formula; system; functional; remark; result
gaseous TaMeCl2; name: dichloro(methyl)tantalum; ωB97M-V//ωB97X-D3(BJ); a ground state's spin is unsure; "Ta 5d share of the orbital emptied by vertical ionization 87 %; Cl 3p share of the orbital emptied by vertical ionization 4 %; H 1s share of the orbital emptied by vertical ionization 4 %; root-mean-square radius of the orbital emptied by vertical ionization 1.4 Å"
gaseous Ta(NtBu)(NMe2)2; name: (tert-butylimido)bis(dimethylamido)tantalum; ωB97M-V//ωB97X-D3(BJ); -; "Ta 5d share of the orbital emptied by vertical ionization 67 %; Ta 6s share of the orbital emptied by vertical ionization 30 %; root-mean-square radius of the orbital emptied by vertical ionization 1.6 Å"